Computed values

gaseous IrBr2, name: iridium dibromide / PBE0-D3(BJ)//ωB97X-D3(BJ) (remark: not checked against measurements) / IE_v: 9.44 eV / EA_vert: 2.95 eV / AEA: 3.03 eV / first VDE of the corresponding monoanion: 3.16 eV
two H atoms trapped in an O vacancy in low-density amorphous InGaZnO4 (ρ = 5.53 g/cm³), averaged over sites / r2SCAN + transition-state theory (remark: a learned potential made the glass; not checked against measurements) / log₁₀(k/s⁻¹), 2 M–H → H2 via the lowest barrier, charge state 0, 100 °C: -4.4 / log₁₀(k/s⁻¹), 2 M–H → H2 via the lowest barrier, charge state 0, 250 °C: 0.7 / log₁₀(k/s⁻¹), 2 M–H → H2 via the lowest barrier, charge state 0, 400 °C: 3.6
substitutional Zr on the Al site at the 180° domain wall lying in the (21-30) plane of wurtzite AlN, IDB* inversion domain boundary, kinks every 2½ unit cells, wall step by motion of these kinks, defect charge +1, 1 defect per 82 Å² of wall / LDA on r2SCAN+rVV10 geometries (remark: not checked against measurements; uncorrected for its images' field, which can attract the wall) / activation energy for the domain wall to step through the defect (easier direction): 0.665 eV / E_b (wall step through the defect, harder direction): 0.676 eV / overall activation energy for the domain wall to cross the defect, easier direction: 1.082 eV / overall barrier to wall passage through the defect, higher-barrier direction: 1.091 eV
the aqueous cleavage of the Si-O bond of Si(OSiH3)(OH)2-OSiH3 (a cluster model of SiO2) by water (helped by acetic acid), 3 further explicit waters, etchant at 1 mol/L, associative path / ωB97M-V/C-PCM//B3LYP-D4 (remark: this method missed its lab check; in ωB97M-V/SMD it lies below a neighboring minimum, so is no barrier from that side) / Gibbs free energy of the second transition state (H transfer) relative to the separated reactants at 25 °C: 90.5 kJ mol⁻¹ / relative Gibbs energy of the third transition state (hydrogen transfer, 25 °C, separated reactants = 0): 78.0 kJ mol⁻¹ / free energy of the Si–O bond-breaking transition state TS4 relative to the isolated reactants at 25 °C: 75.2 kJ mol⁻¹